* Sc₄AsSe₄ in #87, (110) surface, 12.0 Å thin film: vdW-DF-cx surface energy 1.12 J/m2
* TlPS₃ in #71, (110) surface, 15.4 Å thin film: HISS (remark: doubtful: the k-points may have missed a band edge, or a crossing of bands) calculated band gap 3.42 eV
* Sn₂Si₅Ge₇ in #119, As dopant on a Ge site (site 1 of 4), substituted fraction x = 1/14: HSE06 (remark: doubtful: it includes the strain energy of another functional's geometry) substitution energy 0.62 eV
* ordered ZnSe₀.₁₂₅Te₀.₈₇₅ in #25: PBEsol bulk modulus 52 GPa
* IrRh₄, (110)-oriented slab, approximately 8 Å thick, {210} in cubic notation: PBEsol+DMFT calculated band gap 0.00 eV
* Sn2Te5 in C2/m, (100) surface, 5.8 Å film: PBEsol electron affinity 3.67 eV
* bismuth selenide in #167, (0001) surface, 9.7 Å thin film: r2SCAN ionization energy 4.92 eV
* Fe₄Co₂SnSi in #115: r2SCAN lattice constant a 4.064 Å, lattice constant c 5.854 Å
* CuMoO4-III in P-1, Co substituting for Mo, 1 in 4: M06-SX (remark: not the ground state; doubtful) calculated widest gap near the Fermi level 2.002 eV, calculated gap between filled and empty levels 2.002 eV, net spin moment of the cell 3 μB, largest spin moment on one atom 0.789 μB
* Ba₃Sr₂In₄ in #164, (101̄1) surface, 13.8 Å thin film: WC work function 1.22 eV
* Co₅Cu₃Al₂ in #6: EAM (force field) transverse speed of sound in a polycrystal 2.375 km/s, elastic Debye temperature 343.8 K
* HgZn4S3Se2 in Imm2, (100) surface, 5.9 Å film: PBEsol ionization energy 5.65 eV